Simulation summary

Na5Ca2N [R-3m] was studied in phonons alone in r²SCAN, at 300 K, where its electronic mean free path ℓ at T = 300 K calculated with r²SCAN equals 34.1 nm.

Si2Te3 [C2/c] was studied in Boltzmann equation in r²SCAN+rVV10 (remark: relaxed again to an a axis 8% shorter than its try's), where its relative coherence contribution to the lattice thermal conductivity at 300 K (BTE, r2SCAN) equals 2.00 %, its lattice thermal conductivity anisotropy ratio κ_max/κ_min at 300 K (BTE, r2SCAN) equals 10.56, its κ_lat along the lowest-conductivity axis (T = 300 K, BTE, r²SCAN) equals 0.57 W/(m K), its average phonon broadening relative to mode frequency at 300 K from the BTE with the r2SCAN functional equals 1.00 % and its average lattice thermal conductivity at 300 K from the Boltzmann transport equation with r2SCAN equals 2.42 W/(m K).

Within r²SCAN+rVV10, BaSr2V2O8 [R-3m] is found to have a magnetization M of 0.00 μB/atom.

Within r2SCAN, Hf5BN4 [I4/m] is found to have a density ρ of 13.23 g/cc, a decomposition energy (negative if stable) of -1 meV per atom, an atomisation energy per atom of 7.43 eV per atom and a DOS at E_F of 0.23 per eV per atom.

a Hf2B2C(10-13) slab [P63/mmc] was studied in r2SCAN, where its work function equals 4.40 eV.

PrBiHf2O7 [Cc] was studied in r2SCAN, where its K_0 equals 115 GPa.

Within PBEsol, the (10-12) surface of Ti2VC3 [P63/mmc] is found to have an E_surf of 2.72 J/m2.

a TlPdF5(100) slab [P212121] was studied in r2SCAN, where its ionization potential equals 7.61 eV.

CdAsP [I212121] (temperature: 600, bands: hse06, carriers: electrons, doping: 19) was studied in perturbation theory (r²SCAN), where its ε_inf specified in the AMSET settings equals 11.1.

Within G0W0 from r²SCAN, with spin-orbit coupling where it matters, averaged at 300 K, over all directions, Ba3Ti3O6(BO3)2 [P-62m] (start: r²SCAN, carriers: holes) is found to have a ⟨m_h*⟩ (G₀W₀) of 5.79 m_e.

TlBiS2 [R-3m] (temperature: 600, bands: hse06, carriers: electrons, doping: 19) was studied in r²SCAN's bands fitted to HSE06's (with spin-orbit coupling), where its energy gap E_g of the band structure used, at the HSE06+SOC level equals 0.27 eV.

BONH2 [P1] was studied in an optimally tuned hybrid (PBE-based), where its excess of the minimum direct energy gap over E_g as predicted by the optimally tuned hybrid equals 0.07 eV, its tuned short-range Fock exchange fraction α equals 34.9 % and its Wannier spread Ω of the orbital used for tuning equals 1.22 Å².

BeTe [P63mc] was studied in r²SCAN+rVV10, where its a-axis lattice thermal conductivity at 300 K (r2SCAN, phonon BTE) equals 62.25 W/(m K), its b-axis lattice thermal conductivity at 300 K from the Boltzmann transport equation with r2SCAN equals 62.25 W/(m K), its κ_L,c(300 K) from DFT (r2SCAN) + phonon BTE equals 38.79 W/(m K), its Λ at κ_cum/κ_L = 0.5 (r2SCAN phonon BTE, 300 K) equals 148.7 nm, its isotopically pure average lattice thermal conductivity at 300 K (r2SCAN, BTE) equals 102.98 W/(m K) and its r2SCAN BTE 4ph share of heat-carrying phonon scattering at T = 300 K equals 10.3 %.

Within HSE06, MgCd2As2 [I41/acd] is found to have a computed direct band gap of 0.84 eV.

Within Boltzmann equation in PET-MAD, on a structure that the potential relaxed and DFT didn't, Cu6TaVTe4Se4 [F-43m] (temperature: 300) is found to have a MLIP-BTE ⟨κ_lat⟩ at 300 K of 5.22 W/(m K), a κ_L along the highest-κ_L direction (BTE, MLIP, 300 K) of 5.22 W/(m K), a LTC in the most thermally resistive direction at 300 K from the phonon Boltzmann equation with MLIP force constants of 5.22 W/(m K), a lattice thermal conductivity anisotropy ratio κ_max/κ_min at 300 K (BTE, machine-learned potential) of 1.00, a Tr(κ_L)/3 of the isotope-pure crystal at 300 K from the phonon Boltzmann equation with an ML interatomic potential of 5.29 W/(m K) and an average phonon broadening relative to mode frequency at 300 K from the BTE with a machine-learning force field of 1.80 %.

Within r²SCAN+rVV10, the (10-13) surface of HfNb5 [P-3m1] is found to have an E_surf of 2.48 J/m2.